DFT results

C-type scandium oxide, Al_Sc-F_O associate, charge 0, C1 symmetry, atom: the defect's Al, with 5 O and 1 F as neighbours | RPBE at r²SCAN's lattice | Einstein frequency along the stiffest axis (all other atoms fixed) 423 cm-1
indium gallium oxide (amorphous, 3 In per 1 Ga), Ga atom (bonded to 4 O at 1.82 to 1.86 Å), defect-free, quenched sample 8 | LAK on r²SCAN geometries (remark: such values missed their lab check; a learned potential made the glass; the sign means little, as η is near 1) | gallium-71 quadrupolar coupling C_Q 9.8 MHz
amorphous InGaZnO_x (In/Ga/Zn molar ratio 1/4/1), O atom (bonded to 1 In and 2 Ga; to 1 In, 2 Ga and 1 Zn without the defect; 3.42 Å from the defect) at interstitial H (charge -1; as a hydroxyl; nearest metals Ga at 2.5 Å, Ga at 2.5 Å, Ga at 2.7 Å, Ga at 2.9 Å and Zn at 2.9 Å) | HSE06 on r²SCAN geometries (remark: such values missed their lab check; a learned potential made the glass; metals trap two of the electrons, and in HSE06 such forms are almost never as stable as charge +1; includes a lasting rearrangement of the glass) | NQCC C_Q for ¹⁷O 4.51 MHz
ML SnTe (structure type: SnS), at +2% strain along the zigzag axis with the other axis held, relaxed from a polar start | PBEsol (remark: not checked against measurements; it has no polar well) | VBM relative to the vacuum level above -4.044 eV | conduction band minimum relative to the top vacuum level -3.582 eV
HfO₂/SiO₂/Si(110), Hf atom (bonded to 5 O at 1.97 to 2.22 Å; 2.3 Å from the defect's centre; 1.4 Å into the amorphous HfO2 from the SiO2/HfO2 interface nearest the channel's upper face) at an O vacancy (charge 0; 0.6 Å into the amorphous SiO2 from the SiO2/HfO2 interface nearest the channel's upper face) in a stack | r²SCAN ΔSCF on HSE06 geometries (remark: atoms' shifts narrowly missed their lab check; one small model of the interface; a final state kept from drawing electrons into an empty level; the frozen core made Hf's shifts 21% too large in test molecules) | ΔBE(Hf 4f) vs. the interior mean of defect-free amorphous HfO₂ -0.02 eV
the reaction Ru(C2H5)Cp(CO)2* → Ru(CH3CH)Cp(CO)2* + H* on Ru(10-15) precovered with 8.9 CO per nm², 1.69 nm² cell | rev-vdW-DF2 (remark: this method missed its lab check on clean surfaces' barriers; any barrier to entering the layer is left out) | saddle-point energy with respect to the gaseous reactant -2.24 eV
2H-aluminum nitride, S_N-V_Al associate, in its lowest form at each charge | r2SCAN (remark: not checked against measurements) | double acceptor level (−1/−2) above E_v 1.99 eV | pressure coefficient of ε(-1/-2) − E_V 5 meV/GPa | d[E_C − ε(-1/-2)]/dP 37 meV/GPa
rutile SnO₂(110) fluorinated to a coverage of 9.3 F atoms/nm², reaction Sn* + PMe3(g) → Sn(PMe3)* at a top Sn atom (originally bonded to 5 O and 1 F), 1.29 nm² cell | HSE06-D3(BJ)//r²SCAN+rVV10 (remark: not checked against measurements; a state may be metastable; sensitive to the slab's thickness) | reaction energy of the ligand uptake step -0.49 eV
amorphous HfO₂/monolayer MoS₂ stack, O atom (bonded to 3 Hf at 1.97 to 2.23 Å; 3.8 Å from the defect's centre; 4.2 Å into the amorphous HfO2 from the interface) at an O vacancy with added F (charge +1; 1.0 Å into the amorphous HfO2 from the interface) in a stack | r²SCAN ΔSCF on HSE06+D3(BJ) geometries (remark: atoms' shifts narrowly missed their lab check; one small model of the interface) | ΔBE(O 1s) vs. the interior mean of defect-free amorphous HfO₂ 0.38 eV
a single Ge adatom on bare β-Mo2N(001) | r²SCAN+rVV10 (remark: this method missed its lab check on barriers; the slab's magnetism may be an artefact) | activation energy for adatom hopping along the easiest direction 1.380 eV
(0001) surface of β-Si₃N₄ bearing 6.0 NH₂ and 6.0 NH per square nanometer, band of the antisymmetric Mo-F stretch of F bonded to Mo (mixed with the torsion of NH2 bonded to Si; one mode per cell) at the reacting site after the step N-MoF5* + NH3 → N-MoF4(NH2)* + HF (earlier: MoF6 binds at N-H and loses F as HF; one surface proton had also moved), 1.5 nm² cell | PBEsol (remark: such values missed their lab check in r2SCAN+rVV10; the product may have lower forms; less sure, as it couples to atoms that were held) | wave number (harmonic) 462 cm-1
H2O adsorbed on Mo(321) precovered with 3.0 (CH3)3CN per nm², 1.67 nm² cell | RPBE//rev-vdW-DF2 (remark: the same calculation in rev-vdW-DF2 missed its lab check on clean surfaces; the layer rearranges into a lower form than its reference; the search may have missed a lower arrangement of the layer) | E_ads (negative if bound) -0.19 eV